Relaxed structures from a DFT study of a C dangling bond (backed by three C) near the interface of SiO2 on diamond(111)

They can include metastable forms and reference structures, such as a clean host or a free molecule. Learned potentials proposed many of the starting structures, and made any amorphous part.

A periodic cell (C400H7O132Si48, charge -1), relaxed in HSE06:
587
Lattice="11.3272 10.8996 0 -8.8101 10.8996 0 0.5318 0.5294 20.6019" pbc="T T T"
C -1.108 2.307 0.746
C 1.389 2.316 0.727
C -2.375 4.477 0.711
C 2.637 4.502 0.745
C -3.649 6.676 0.727
C 1.374 6.658 0.701
C 3.895 6.686 0.744
C 6.42 6.677 0.727
C -2.394 8.833 0.723
C 0.127 8.837 0.693
C 7.674 8.833 0.723
C 2.659 8.853 0.703
C -8.674 11.028 0.712
C -6.146 11.026 0.729
C -3.642 11.009 0.679
C -1.124 11.022 0.704
C 1.395 11.028 0.713
C 3.923 11.026 0.731
C 6.426 11.009 0.68
C 8.945 11.022 0.703
C -4.901 13.211 0.694
C -2.383 13.203 0.699
C 0.151 13.207 0.747
C 2.648 13.216 0.728
C 5.167 13.211 0.695
C 7.685 13.203 0.699
C -3.646 15.396 0.713
C -1.116 15.377 0.711
C 3.896 15.401 0.745
C 6.422 15.396 0.713
C 2.632 17.557 0.7
C 5.154 17.585 0.743
C 1.386 19.736 0.692
C 3.917 19.753 0.702
C 0.131 4.484 0.772
C -1.139 6.642 0.752
C -4.904 8.844 0.754
C 5.165 8.845 0.755
C 1.39 15.383 0.772
C 0.119 17.541 0.753
C 0.139 1.579 1.236
C 3.909 3.766 1.228
C -2.395 5.93 1.231
C 2.638 5.949 1.23
C -6.161 8.13 1.246
C -3.651 8.121 1.247
C -1.133 8.111 1.232
C 1.392 8.119 1.202
C 3.908 8.13 1.248
C 6.418 8.121 1.247
C -7.416 10.301 1.245
C -4.896 10.294 1.232
C -2.385 10.294 1.233
C 0.133 10.294 1.204
C 2.653 10.301 1.247
C 5.173 10.294 1.234
C 7.684 10.294 1.233
C 10.202 10.294 1.204
C -6.156 12.481 1.228
C -3.643 12.474 1.185
C -1.123 12.474 1.229
C 1.398 12.479 1.237
C 3.912 12.481 1.229
C 6.425 12.474 1.186
C 8.946 12.474 1.229
C -2.387 14.66 1.217
C 5.167 14.665 1.229
C 7.682 14.66 1.217
C -1.136 16.83 1.231
C 3.897 16.849 1.23
C 0.126 19.011 1.232
C 2.65 19.018 1.201
C -1.119 3.761 1.262
C 1.384 3.766 1.265
C 0.128 5.928 1.261
C 5.161 5.946 1.255
C 0.14 14.66 1.262
C 2.642 14.665 1.266
C 1.387 16.828 1.261
C 6.42 16.845 1.254
C -3.644 12.477 2.748
C 6.425 12.476 2.749
C 0.137 1.578 2.773
C -1.13 3.758 2.786
C 1.392 3.758 2.789
C -2.392 5.933 2.772
C 0.133 5.941 2.785
C 2.642 5.945 2.772
C 5.164 5.941 2.781
C -6.166 8.124 2.777
C -3.642 8.118 2.777
C -1.127 8.118 2.77
C 1.391 8.12 2.758
C 3.902 8.125 2.779
C 6.426 8.118 2.778
C -7.417 10.3 2.775
C -4.896 10.305 2.77
C -2.385 10.298 2.768
C 0.133 10.294 2.755
C 2.652 10.3 2.776
C 5.172 10.304 2.772
C 7.683 10.298 2.768
C 10.201 10.294 2.755
C -6.157 12.482 2.769
C -1.127 12.475 2.765
C 1.396 12.477 2.773
C 3.911 12.482 2.77
C 8.942 12.475 2.765
C -4.901 14.66 2.768
C -2.387 14.658 2.764
C 0.129 14.658 2.786
C 2.651 14.658 2.789
C 5.167 14.66 2.769
C 7.682 14.658 2.764
C -1.133 16.832 2.773
C 1.392 16.84 2.785
C 3.9 16.844 2.772
C 6.422 16.84 2.781
C 0.131 19.018 2.77
C 2.649 19.019 2.757
C 0.132 3.03 3.293
C 2.652 3.033 3.289
C -3.647 5.21 3.285
C -1.129 5.212 3.291
C 1.391 5.214 3.295
C 3.904 5.213 3.282
C -4.905 7.395 3.288
C -2.386 7.39 3.283
C 0.134 7.395 3.283
C 2.646 7.396 3.284
C 5.164 7.395 3.289
C -6.158 9.576 3.286
C -3.642 9.574 3.284
C -1.125 9.571 3.277
C 1.39 9.571 3.275
C 3.91 9.576 3.289
C 6.426 9.574 3.286
C 8.944 9.572 3.277
C 0.132 11.749 3.274
C 10.201 11.748 3.275
C -7.416 11.754 3.284
C -4.899 11.755 3.278
C -2.386 11.752 3.274
C 2.652 11.754 3.286
C 5.17 11.755 3.279
C 7.683 11.752 3.274
C -3.644 13.93 3.273
C -1.13 13.929 3.283
C 1.391 13.93 3.294
C 3.91 13.933 3.289
C 6.425 13.929 3.273
C 8.939 13.929 3.283
C -2.389 16.11 3.286
C 0.129 16.111 3.291
C 2.649 16.114 3.295
C 5.162 16.113 3.283
C -1.128 18.29 3.284
C 1.392 18.294 3.283
C 3.905 18.295 3.283
C 2.649 20.471 3.274
C 0.131 3.03 4.824
C 2.652 3.033 4.825
C -3.646 5.21 4.819
C -1.128 5.213 4.821
C 1.393 5.214 4.826
C 3.905 5.212 4.818
C -4.903 7.393 4.82
C -2.384 7.392 4.818
C 0.135 7.395 4.82
C 2.648 7.394 4.82
C 5.165 7.394 4.822
C -6.159 9.576 4.82
C -3.641 9.574 4.817
C -1.124 9.573 4.816
C 1.391 9.572 4.814
C 3.91 9.576 4.824
C 6.427 9.575 4.819
C 8.944 9.573 4.816
C 0.131 11.749 4.812
C 10.2 11.749 4.813
C -7.418 11.753 4.819
C -4.9 11.756 4.818
C -2.386 11.752 4.814
C 2.651 11.753 4.82
C 5.169 11.755 4.82
C 7.682 11.752 4.813
C -3.644 13.929 4.817
C -1.13 13.929 4.819
C 1.39 13.929 4.825
C 3.91 13.932 4.826
C 6.424 13.929 4.817
C 8.938 13.929 4.819
C -2.387 16.111 4.819
C 0.131 16.112 4.821
C 2.651 16.113 4.826
C 5.164 16.111 4.819
C -1.125 18.292 4.819
C 1.393 18.294 4.819
C 3.906 18.293 4.819
C 2.649 20.471 4.813
C -1.129 2.301 5.33
C 1.392 2.305 5.334
C -2.387 4.485 5.328
C 0.133 4.486 5.331
C 2.651 4.487 5.337
C -3.644 6.666 5.329
C -1.125 6.666 5.329
C 1.394 6.668 5.336
C 3.906 6.663 5.33
C 6.424 6.667 5.33
C -4.9 8.847 5.328
C -2.382 8.848 5.327
C 0.136 8.846 5.331
C 2.648 8.847 5.331
C 5.169 8.848 5.333
C 7.685 8.848 5.328
C -6.159 11.029 5.33
C -3.642 11.028 5.329
C -1.127 11.025 5.328
C 1.389 11.026 5.325
C 3.909 11.029 5.335
C 6.428 11.029 5.329
C 8.941 11.025 5.328
C -4.902 13.207 5.337
C -2.387 13.203 5.33
C 0.129 13.2 5.33
C 2.65 13.204 5.336
C 5.166 13.206 5.338
C 7.682 13.202 5.331
C -3.647 15.383 5.329
C -1.129 15.384 5.328
C 1.391 15.385 5.331
C 3.909 15.386 5.337
C 6.422 15.383 5.329
C 0.133 17.566 5.329
C 2.652 17.567 5.335
C 5.165 17.564 5.33
C 1.394 19.746 5.33
C 3.907 19.747 5.327
C 2.649 21.925 5.325
C -1.13 2.301 6.866
C 1.39 2.305 6.87
C -2.386 4.485 6.858
C 0.133 4.486 6.861
C 2.651 4.489 6.875
C -3.641 6.667 6.863
C -1.124 6.665 6.862
C 1.395 6.668 6.872
C 3.908 6.666 6.865
C 6.427 6.669 6.864
C -4.899 8.848 6.86
C -2.381 8.849 6.861
C 0.139 8.845 6.869
C 2.651 8.848 6.867
C 5.168 8.849 6.867
C 7.686 8.849 6.863
C -6.161 11.029 6.866
C -3.643 11.028 6.865
C -1.127 11.024 6.869
C 1.391 11.024 6.86
C 3.908 11.026 6.873
C 6.425 11.027 6.864
C 8.94 11.024 6.869
C -4.904 13.208 6.879
C -2.387 13.202 6.869
C 0.13 13.2 6.866
C 2.649 13.203 6.872
C 5.163 13.205 6.881
C 7.68 13.202 6.87
C -3.646 15.385 6.867
C -1.128 15.385 6.858
C 1.391 15.385 6.861
C 3.909 15.387 6.875
C 6.423 15.384 6.867
C 0.134 17.565 6.862
C 2.653 17.566 6.871
C 5.167 17.564 6.867
C 1.396 19.744 6.867
C 3.908 19.746 6.861
C 2.649 21.924 6.861
C 0.131 1.575 7.378
C -1.128 3.756 7.364
C 1.392 3.761 7.375
C 3.906 3.763 7.394
C -2.386 5.94 7.371
C 0.138 5.94 7.374
C 2.651 5.943 7.392
C 5.169 5.938 7.376
C -6.161 8.119 7.364
C -3.634 8.126 7.373
C -1.122 8.118 7.368
C 1.399 8.118 7.391
C 3.908 8.114 7.372
C 6.433 8.127 7.376
C -7.422 10.301 7.371
C -4.899 10.301 7.371
C -2.387 10.301 7.381
C 0.135 10.297 7.378
C 2.643 10.303 7.38
C 5.174 10.303 7.379
C 7.68 10.301 7.383
C 10.203 10.297 7.377
C -6.166 12.48 7.39
C -3.646 12.479 7.385
C -1.129 12.473 7.387
C 1.39 12.473 7.38
C 3.903 12.478 7.395
C 6.422 12.477 7.387
C 8.937 12.473 7.388
C -2.387 14.658 7.37
C 0.13 14.655 7.363
C 2.65 14.659 7.375
C 5.164 14.66 7.394
C 7.683 14.658 7.37
C -1.129 16.84 7.371
C 1.396 16.839 7.375
C 3.908 16.841 7.391
C 6.429 16.836 7.376
C 0.135 19.018 7.369
C 2.656 19.017 7.387
C 0.127 1.577 8.917
C -1.127 3.764 8.887
C 1.388 3.761 8.904
C 3.905 3.765 8.947
C -2.376 5.935 8.906
C 0.131 5.935 8.906
C 2.651 5.947 8.944
C 5.176 5.946 8.913
C -6.155 8.13 8.886
C -3.63 8.126 8.911
C -1.121 8.115 8.895
C 1.404 8.116 8.943
C 6.436 8.128 8.915
C 3.914 8.161 8.907
C -7.414 10.294 8.903
C -4.91 10.297 8.899
C -2.387 10.3 8.926
C 0.138 10.293 8.915
C 2.682 10.278 8.926
C 5.132 10.281 8.922
C 7.677 10.299 8.929
C 10.201 10.295 8.913
C -6.17 12.48 8.94
C -3.651 12.48 8.926
C -1.128 12.474 8.937
C 1.39 12.473 8.919
C 3.899 12.475 8.944
C 6.414 12.475 8.927
C 8.936 12.474 8.938
C -2.383 14.66 8.898
C 0.131 14.663 8.885
C 2.646 14.659 8.905
C 5.163 14.661 8.944
C 7.685 14.658 8.898
C -1.118 16.835 8.905
C 1.389 16.834 8.908
C 3.908 16.841 8.943
C 6.436 16.84 8.912
C 0.137 19.014 8.895
C 2.66 19.014 8.939
C 0.118 3.034 9.405
C -3.628 5.214 9.43
C -1.124 5.209 9.387
C 1.382 5.216 9.439
C -4.883 7.412 9.38
C -2.376 7.383 9.427
C 0.142 7.38 9.425
C 5.182 7.42 9.386
C -6.159 9.572 9.385
C -3.653 9.577 9.44
C -1.124 9.572 9.417
C 1.408 9.563 9.437
C 3.91 9.571 9.409
C 6.408 9.574 9.447
C 8.942 9.572 9.417
C -7.424 11.743 9.444
C -4.92 11.748 9.428
C 0.13 11.747 9.44
C 5.144 11.74 9.435
C 10.194 11.749 9.436
C -3.648 13.933 9.434
C -1.113 13.933 9.411
C 1.375 13.932 9.403
C 6.421 13.93 9.432
C 8.956 13.934 9.412
C -2.372 16.116 9.428
C 0.133 16.108 9.387
C 2.638 16.113 9.442
C 5.173 16.118 9.446
C -1.12 18.282 9.424
C 1.398 18.279 9.427
C 2.659 20.464 9.43
C 2.641 3.036 9.456
C 3.915 5.225 9.451
C 2.673 7.41 9.458
C 2.649 11.735 9.451
C -2.392 11.753 9.455
C 7.671 11.75 9.461
C 3.899 13.932 9.455
C 3.929 18.302 9.452
H -1.124 5.201 10.472
H -6.159 9.566 10.469
H 0.13 16.099 10.471
O 0.065 3.049 10.799
O -2.358 7.34 10.836
O 0.134 7.324 10.83
O -4.837 7.477 10.754
O 5.254 7.457 10.76
O 1.409 9.527 10.845
O -1.136 9.573 10.819
O 8.957 9.573 10.82
O -4.982 11.725 10.826
O 0.116 11.737 10.839
O 10.178 11.743 10.836
O 5.093 11.752 10.833
O -3.648 13.928 10.84
O 6.422 13.936 10.838
O -1.065 13.95 10.806
O 1.314 13.963 10.797
O 9.008 13.957 10.807
O -2.314 16.106 10.849
O -1.088 18.229 10.835
O 1.405 18.235 10.831
O 2.7 20.438 10.837
O 2.623 3.041 10.868
O -3.577 5.211 10.851
O 1.319 5.218 10.855
O 3.938 5.249 10.865
O 2.699 7.438 10.881
O -3.705 9.578 10.861
O 6.397 9.564 10.868
O -7.416 11.706 10.863
O 2.648 11.734 10.871
O -2.413 11.754 10.874
O 7.648 11.75 10.878
O 3.883 13.952 10.868
O 2.584 16.122 10.858
O 5.196 16.139 10.861
O 3.985 18.357 10.877
Si 1.322 3.744 11.501
Si 4.03 6.758 11.467
Si -1.097 8.113 11.474
Si 1.375 10.984 11.505
Si 6.333 11.032 11.522
Si -3.712 11.052 11.53
Si -2.346 14.618 11.473
Si 2.577 14.639 11.5
Si 7.723 14.616 11.475
Si 5.296 17.625 11.475
Si 0.158 19.011 11.474
Si 2.61 21.895 11.511
O 4.464 6.808 13.005
O 5.733 17.709 13.004
O 1.075 3.661 13.076
O -1.046 8.254 13.06
O 1.253 10.922 13.106
O 11.332 10.921 13.106
O -3.876 11.099 13.135
O 6.201 11.093 13.137
O -2.257 14.484 13.057
O 7.814 14.5 13.059
O 2.333 14.573 13.076
O 0.23 19.153 13.06
O -2.89 6.799 14.089
O -1.631 17.704 14.075
Si -4.51 6.561 14.178
Si 5.554 6.568 14.164
Si -1.578 7.716 14.472
Si -2.949 14.522 14.512
Si 7.116 14.519 14.513
Si -0.321 18.616 14.467
Si 0.834 3.335 14.631
Si 6.146 11.68 14.65
O -4.027 13.315 14.644
O 6.042 13.313 14.64
Si 2.091 14.235 14.629
O 5.189 5.071 14.666
Si 1.415 11.151 14.689
Si 11.482 11.151 14.697
Si -3.922 11.686 14.658
O 6.437 15.967 14.67
O 0.737 1.747 14.907
O 1.993 12.649 14.906
O -0.551 3.924 15.232
O -0.318 6.95 15.182
O 0.708 14.828 15.233
O 0.937 17.852 15.183
O 2.111 4.028 15.339
O -4.934 7.615 15.294
O 5.145 7.614 15.295
O 2.527 10.152 15.304
O -2.488 11.437 15.324
O 7.581 11.446 15.329
O 3.368 14.931 15.34
O 3.786 21.049 15.302
O -1.879 8.943 15.497
O 8.191 8.948 15.49
O 0.031 10.858 15.493
O 10.099 10.859 15.491
O -5.077 10.972 15.559
O 4.995 10.973 15.564
O -1.82 14.493 15.657
O 8.247 14.502 15.657
Si -1.447 10.432 16.005
Si 8.617 10.434 16.004
Si -1.724 4.124 16.331
Si -0.466 15.022 16.331
Si -6.323 10.275 16.353
Si 3.746 10.275 16.352
O 3.217 6.26 16.503
O 4.472 17.162 16.506
Si 2.373 4.895 16.67
Si -0.217 6.471 16.733
Si 4.418 7.326 16.684
Si 3.628 15.795 16.672
Si 1.037 17.371 16.734
Si 5.672 18.226 16.688
O -1.644 5.674 16.87
O -0.388 16.573 16.871
O 0.904 5.377 17.145
O -6.093 8.83 17.062
O 3.974 8.828 17.06
O 2.161 16.279 17.149
O -1.637 10.6 17.615
O 8.437 10.599 17.615
O -1.619 3.268 17.692
O 3.085 3.854 17.689
O -4.565 6.678 17.697
O 5.502 6.676 17.698
O 0.19 7.749 17.671
O -6.781 11.135 17.655
O 3.29 11.133 17.656
O -0.36 14.167 17.693
O 4.344 14.757 17.69
O 1.447 18.65 17.67
Si 0.557 7.857 19.246
Si -1.809 10.769 19.206
Si 8.259 10.769 19.206
Si -6.859 10.893 19.242
Si 3.211 10.892 19.242
Si 1.814 18.756 19.245
Si -1.784 3.497 19.262
Si 3.171 3.623 19.268
Si 5.661 6.54 19.278
Si -0.525 14.397 19.263
Si 4.429 14.522 19.269
Si 6.92 17.439 19.277
O 0.668 0.671 19.914
O 1.896 2.889 19.918
O -1.793 4.991 19.894
O 1.861 7.139 19.879
O -3.133 7.259 19.922
O 6.936 7.259 19.922
O -1.891 9.328 19.919
O 0.641 9.345 19.868
O 8.178 9.327 19.919
O 3.24 9.401 19.886
O -5.568 11.549 19.932
O -3.12 11.475 19.858
O -0.582 11.548 19.897
O 4.501 11.549 19.933
O 6.949 11.475 19.858
O 9.487 11.548 19.897
O 1.928 11.57 19.915
O -1.843 13.724 19.895
O 8.226 13.724 19.895
O -4.369 13.759 19.884
O 3.154 13.789 19.919
O 5.699 13.759 19.885
O -3.121 15.95 19.895
O -0.534 15.891 19.894
O 6.948 15.95 19.894
O 3.119 18.039 19.878
O 1.9 20.244 19.868
O 4.499 20.301 19.885
O -0.511 2.849 19.962
O 3.123 5.071 19.952
O -0.639 7.1 19.971
O 4.415 7.277 19.954
O 0.748 13.748 19.963
O 4.382 15.971 19.953
O 0.619 17.999 19.972
O 5.674 18.177 19.953
H 0.664 5.01 20.29
H -4.372 9.371 20.272
H 5.696 9.371 20.273
H 1.922 15.909 20.29
